DFT results

compound	space group	system	method	remark	result
amorphous indium-gallium oxide (1:5 In:Ga)	-	H atom (neighbours Ga at 1.58 Å (which has 4 O); nearest O at 2.45 and 2.55 Å) at an O vacancy with one H 2.2 Å away (charge -1; as H on metal; the missing O was bonded to 3 Ga; the metals nearest to the vacant site are Ga at 1.5 Å, Ga at 1.6 Å, Ga at 2.2 Å, In at 3.2 Å and Ga at 3.4 Å)	r²SCAN	such values missed their lab check, which had only other elements; a learned potential made the glass; metals trap two of the electrons, and in HSE06 such forms are almost never as stable as charge +1	C_Q (e²qQ/h) of ²H 0.066 MHz; asymmetry parameter of the nuclear quadrupole interaction 0.12
the gas-phase dissociative ionization e⁻ + SnH3(hmds) → SnH2(hmds) + H⁺ + 2 e⁻	-	hmds: bis(trimethylsilyl)amido	ωB97M-V//ωB97X-D3(BJ)	not checked against measurements	minimum energy thermochemically required for the reaction at 0 K 16.58 eV
CH₃OH* on Mo(321) with C5H5 preadsorbed at 2.4 nm⁻²	-	supercell area of 1.67 nm²	r2SCAN+rVV10//rev-vdW-DF2	the same calculation in rev-vdW-DF2 missed its lab check on clean surfaces; the layer has a lower arrangement that the search missed	adsorption energy, with more negative values meaning stronger binding -0.75 eV
α-Al₂O₃	R3̄c, rhombohedral	nearest-neighbor Ge_Al–Si_Al pair, charge +1, spin 1/2, about C1 symmetry, nucleus: O with 3 Al at 1.85 to 2.00 Å and 1 Ge at 1.87 Å, 1.87 Å from the atom with the most spin	DD-PBE0 on HSE06 geometries	this charge is never the stable one; the sign means little, as η is near 1	¹⁷O nuclear quadrupole coupling e²Qq/h -3.02 MHz
Sn on Si's site near the interface of Si4O5N2 on Si(001)	-	1.2 Å into the amorphous Si4O5N2 from interface 2, at a site bonded to 1 N + 3 O	r²SCAN	one site in one model; includes a wider rearrangement of the stack; the same calculation in HSE06 missed its lab check	effective Hubbard correlation energy U of the defect at charge -1 -2.15 eV
(314̄3) twin boundary of TaN with the WC structure	-	-	PBEsol + Landauer transport	the same calculation in r2SCAN missed its lab check on pure metals' clean boundaries; a lower structure may exist; sensitive to the cell, as the crystal has few channels	AR 70.3 fΩ m²; mean electron reflectance 74.5 %; Landauer conductance divided by cross-sectional area 0.01060 ×10¹⁵ S/m²
lone O₂ molecule on pristine, unsupported monolayer InSe	-	-	RPBE-D3(0) on r2SCAN+rVV10 geometries	r2SCAN+rVV10 missed its lab check on the few such cases measured; the gas bonds to the opening on its way, and may stay there; the molecule can also react with the sheet; partly strain, at r2SCAN+rVV10's lattice constant	ΔETS for permeation (vs. free gas) 3.09 eV; activation energy for permeation from the physisorbed state 3.16 eV
SiH₂I₂(ads) → SiH₂I(ads) + I(ads) on Si-terminated NiSi₂(111), CH₂CHCH₂-precovered at 5.2 nm⁻²	-	supercell area of 1.15 nm²	RPBE//rev-vdW-DF2	the surface itself rearranges; the layer has a lower arrangement that the search missed; the barrier may be too high, as the path starts above the reactants' lowest state; the layer rearranges into a higher form than its reference, and a lower one may exist; the search may have missed a lower arrangement of the layer; only an estimate, as no saddle converged	reverse reaction barrier with respect to separately adsorbed products 1.72 eV
porous organosilicate glass (SiCOH) with a CH3:Si ratio of 2:3 (Si₂₇C₁₈O₄₅H₅₄ model)	-	reaction Si-O + CH3OH → Si-OCH3 + H-O of one molecule with one Si-O bond, one site selected for low final-state energy, d(Si–O) = 1.63 Å, ∠Si–O–Si = 138°, attacked Si with 3 O and 1 C neighbors, leaving O with 2 Si	r2SCAN+rVV10	barely checked against measurements; the glass is a bond-switching model; probably about 0.2 eV too low, to judge by coupled cluster on molecules; the highest of 2 saddles; a higher saddle may lie on the way	reaction barrier measured from the free molecule and the empty glass 1.13 eV; Ea (from the molecule's lowest state next to the bond) 1.52 eV
a-In–Ga–Zn–O with cation ratio In:Ga:Zn = 1:4:1	-	O atom (bonded to 3 Ga; 3.38 Å from the defect) at interstitial H (charge +1; as a hydroxyl; nearest metals Ga at 2.3 Å, Ga at 2.6 Å, In at 2.7 Å, Zn at 3.0 Å and Ga at 3.2 Å)	HSE06 on r2SCAN geometries	such values missed their lab check; a learned potential made the glass	electric quadrupole coupling constant C_Q of the O-17 nucleus 6.15 MHz
reaction Ru(CH3)Cp(CO)2* → Ru(cyclo[CCHCHCHCH])(CH3)(CO)2* + H* on Ru(0001)	-	-	harmonic transition-state theory on rev-vdW-DF2	this method missed its lab check on barriers; a ligand is bound by another atom than usual; an adsorbate's ring lies on the surface, and has nearly left its metal; it probably has a faster way to split	300 °C reverse rate constant per site at unit coverages, log10(k/s⁻¹) -2.7
reaction HfCpNCl* → HfCpCl* + N* on Hf/N-terminated HfN(100)	-	-	harmonic transition-state theory on optB88-vdW//rev-vdW-DF2	the same calculation in rev-vdW-DF2 missed its lab check on barriers	lg(k_fwd/s⁻¹) at 200 °C -14.5; lg(k_fwd/s⁻¹) at 300 °C -9.8; lg(k_fwd/s⁻¹) at 400 °C -6.4; 300 °C reverse rate constant per site at unit coverages, log10(k/s⁻¹) 8.3
atomic fluorine on the aluminum/rhodium-terminated RhAl(110) surface precovered with chlorine at 3.0 atoms/nm²	-	supercell area of 1.01 nm²	rev-vdW-DF2	this method missed its lab check on clean surfaces	adsorption energy, with more negative values meaning stronger binding -4.87 eV; shift in adsorption energy vs. the clean surface (positive if weaker) -0.15 eV
amorphous indium-gallium oxide (2:1 In:Ga)	-	O atom (bonded to 2 In and 1 Ga; to 2 In and 2 Ga without the defect; 3.19 Å from the defect) at an O vacancy holding two H (charge +2; as one H on metal and a hydroxyl; the missing O was bonded to 2 In and 1 Ga; nearest metals Ga at 1.9 Å, In at 2.2 Å, In at 2.2 Å, In at 3.4 Å and In at 3.7 Å)	LAK on r2SCAN geometries	such values missed their lab check; a learned potential made the glass	electric quadrupole coupling constant C_Q of the O-17 nucleus 3.45 MHz
NbC	Fm-3m	in tension along [100], other stresses relaxed	r²SCAN	-	min. phonon freq. (5% tensile strain, small-supercell q-points, excl. Γ acoustic modes, imaginary if < 0) 0.80 THz
a-In–Ga–Zn–O with cation ratio In:Ga:Zn = 10:1:1	-	O atom (bonded to 3 In; 3.14 Å from the defect) at an O vacancy holding two H (charge +2; as one H on metal and a hydroxyl; the missing O was bonded to 2 Ga and 1 Zn; nearest metals Ga at 1.8 Å, Zn at 1.9 Å, Ga at 2.8 Å, Ga at 3.2 Å and In at 3.5 Å)	r²SCAN	such values missed their lab check; a learned potential made the glass; the sign means little, as η is near 1	electric quadrupole coupling constant C_Q of the O-17 nucleus 4.36 MHz; asymmetry parameter of the nuclear quadrupole interaction 0.90